DFT results

Crystal; Symmetry; Theory; Remark; Highest zone-center phonon [cm-1]
MoWO5; No. 38; SevenNet-0 (machine-learned potential); without LO-TO splitting; 754
Pt2NCl; P-4m2; optB88-vdW; without LO-TO splitting; 686